DFT results

PET-OMAD-S (machine-learned potential) gives Ti2CuAg3 (P-6m2) an incompressibility of 132 GPa.
HSE06 hybrid DFT predicts that CaCuPtSi2 (I-4m2) has an incompressibility of 114 GPa.
MACE-MPA-0 (machine-learned potential) predicts that La2Pd3 intermetallic (Immm, No. 71) has an incompressibility of 62 GPa.
HSE06 hybrid DFT predicts that Sc4AsSb3 (Cmmm, No. 65) has an incompressibility of 76 GPa.
MACE-MPA-0 (machine-learned potential) predicts that Tl2SbBi (I-42d, No. 122) has an incompressibility of 31 GPa.
PET-OMAD-S (machine-learned potential) gives the zirconium tungsten boride ZrW3B4 (Pmm2, No. 25) an incompressibility of 268 GPa.
PET-OMat-S (machine-learned potential) gives RbAcSeTe (R3m, No. 160) an incompressibility of 25 GPa.
MACE-MPA-0 (machine-learned potential) predicts that the barium iridium germanide BaIrGe2 (R-3m, No. 166) has an incompressibility of 78 GPa.
DFT (PBEsol) gives La2TeH4 (R-3m, No. 166) an incompressibility of 69 GPa.
DFT (PBEsol) predicts that V4CrMo3 intermetallic (Fmmm, No. 69) has an incompressibility of 238 GPa.
DFT (PBEsol) predicts that Ca2N2Se (C2/c, No. 15) has an incompressibility of 40 GPa.
DFT (PBEsol) gives CaYCuAl (F-43m) an incompressibility of 57 GPa.